First-principles data

We ran r2SCAN with semicore states on amorphous In-Ga-Zn oxide (In:Ga:Zn = 1:4:1) (defect-free) (remark: such values missed their lab check; a learned potential made the glass) and found that its site- and sample-averaged magnitude of the quadrupolar coupling C_Q for ¹⁷O (8 quenched samples) is 4.57 MHz, its mean absolute ¹⁷O quadrupolar coupling constant C_Q (minimum of 8 quenched samples) is 4.31 MHz, its ¹⁷O NMR quadrupolar coupling C_Q (mean absolute value, maximum over 8 melt-quench models) is 4.88 MHz, its 1σ of the mean absolute ¹⁷O C_Q over 8 quenched samples is 0.18 MHz, its mean magnitude of the ⁶⁷Zn nuclear quadrupole coupling constant C_Q, averaged over 8 quenched samples is 24.0 MHz and its lowest average absolute ⁶⁷Zn quadrupole coupling constant C_Q of 8 quenched models is 19.4 MHz. When the 102 O atoms in In-Ga-Zn oxide (amorphous, 4:1:1 metal atomic ratio) (melt-quench model no. 7, without defects) is calculated with r2SCAN meta-GGA (remark: such values missed their lab check; a learned potential made the glass), the mean absolute ¹⁷O quadrupolar coupling constant C_Q over all sites is 3.58 MHz, the mean absolute ¹⁷O quadrupolar coupling constant C_Q over the 45 sites coordinated by 3 metal atoms is 4.75 MHz and the mean absolute ¹⁷O quadrupolar coupling constant C_Q over the 57 sites coordinated by 4 metal atoms is 2.65 MHz.